At the MACE-MPA-0 (machine-learned potential) level, rock salt ScAs (Fm-3m) ((001) in-plane biaxial strain of +1.2%) shows a minimum optical phonon frequency ω_min at the Γ point (imaginary modes negative) of 203.3 cm^-1.
In the lab, GaAs (F-43m) shows a band gap of 1.43 eV (bulk). At the PBE0@PBE level, GaAs shows a theoretical Eg^dir of 1.919 eV.